Computed values

We ran rev-vdW-DF2 on the band of the rock of CH3 bonded to Al (mixed with the motion of the slab's own bonds; the higher in wavenumber of 2 such; 2 modes per cell) at the reacting site after the step Hf-O-H* + AlMe3 → Hf-O-AlMe2* + CH4 (earlier: HfCl4 binds at O-H and loses Cl as HCl, then H2O replaces the grafted group's Cl with OH, releasing HCl (three times)) on α-cristobalite SiO2(101) with 4.9 single silanols per nm² (1.6 nm² cell) (remark: not checked against measurements; the product may have lower forms; less sure, as it couples to atoms that were held) and found that its infrared intensity per cell for polarization perpendicular to the surface is 47 km/mol.